Calculations on Al2In3P2Sb3 [Imm2, orthorhombic] (at the lattice parameters of In3Al2As2Sb3) with LDA (remark: doubtful: the gap is so narrow that the bands may be crossed or inverted) yield a calculated energy gap of 0.13 eV.